Ca-Au-Ga compound Ca2Au3Ga [R-3m] | SevenNet-l3i5 (machine-learned potential) (remark: without LO-TO splitting) | highest Γ-point phonon frequency 186 cm⁻¹
ordered SnS0.25Se0.25Te0.5 [P4/mmm], on the lattice of Ge4SSeTe2 | HSE | calculated bandgap energy 0.00 eV
RbHg2AlTe4 [I222] | GW (G0W0 from PBEsol) | calculated bandgap energy 2.00 eV
ordered Ta0.5Nb0.5O2 [Pmn21], at 20 GPa | MACE-MPA-0 (machine-learned potential) | average volume per atom 11.1 A^3/atom
β-Cr2N [P-31m], +2% uniaxial strain along [1-100] | PBEsol+DMFT | largest long-lived d-shell local moment in the paramagnetic state 0.513 μ_B | largest instantaneous d-shell magnetic moment 2.090 μ_B | quasiparticle mass renormalization 1.583
ordered Sn0.5Ge0.5N [R-3m] | GGA-PBEsol | calculated bandgap energy 0.00 eV
Rh5Al3 [Cmmm] | GGA-PBEsol | average volume per atom 13.4 A^3/atom
NaInTiF6 (sodium indium titanium fluoride) [P312] | r²SCAN | heat of formation -3.17 eV per atom